{"compound": "clean Si(001)-2×1, with its top layer of Ge", "system": "reaction SiHCl3(g) → SiHCl2* + Cl* (dissociative adsorption; the two halves go to the two atoms of one dimer) at whichever two nearby dimer atoms give the lowest path (bare Ge and bare Ge), 2.36 nm² cell", "method": "transition-state theory on HSE06-D3(BJ)//r2SCAN+rVV10", "remark": "r2SCAN+rVV10 missed its lab check on barriers", "log10(rate/s⁻¹) per free site from the gas at 1 Torr, 400 °C": 1.7, "log10(rate/s⁻¹) per free site from the gas at 1 Torr, 600 °C": 1.6, "log10(rate/s⁻¹) per free site from the gas at 1 Torr, 800 °C": 1.6, "log10(rate/s⁻¹) per free site from the gas at 1 Torr, 1000 °C": 1.6, "log10(k/s⁻¹) from the adsorbed state at 400 °C": 9.0, "log10(k/s⁻¹) from the adsorbed state at 600 °C": 9.6}
{"compound": "Si(100)-(2×1):H with one H on each dimer atom", "system": "etch step (*Ge)2(*SiH)SiH + H2O2(g) → (*Ge)(*SiH)SiH(OH) + *Ge(OH) (H2O2 breaking the Si-Ge back bond; Ge in place of two of the site's Si neighbours), A = 1.18 nm² per surface cell", "method": "transition-state theory on HSE06-D3(BJ)//r2SCAN+rVV10", "remark": "r2SCAN+rVV10 missed its lab check on barriers; a lower path may exist; a structure isn't fully relaxed", "log10(rate/s⁻¹) per free site, from the gas at 1 Torr and 25 °C": -16.4, "log10(rate/s⁻¹) per free site, from the gas at 1 Torr and 250 °C": -8.3, "log10(rate/s⁻¹) per free site, from the gas at 1 Torr and 600 °C": -3.8, "log10(k/s⁻¹) from the adsorbed state at 25 °C": -10.0, "log10(k/s⁻¹) from the adsorbed state at 250 °C": -0.5, "log10(k/s⁻¹) from the adsorbed state at 600 °C": 4.7}
{"compound": "(0001)-oriented α-quartz (SiO2) with surface fluorine at an areal density of 9.7 atoms/nm²", "system": "etch step (*O)2SiF2 + FNO(g) → (*O)SiF3 + *ONO (FNO breaking the Si-O back bond), 1.44 nm² slab model", "method": "transition-state theory on RPBE//r2SCAN+rVV10", "remark": "r2SCAN+rVV10 missed its lab check on barriers; a lower path may exist", "log10(r/s⁻¹) for barrier crossing per vacant site from the gas at 1 Torr and 25 °C": -22.2, "log10(r/s⁻¹) for barrier crossing per vacant site from the gas at 1 Torr and 250 °C": -12.5, "log10(r/s⁻¹) for barrier crossing per vacant site from the gas at 1 Torr and 600 °C": -7.1}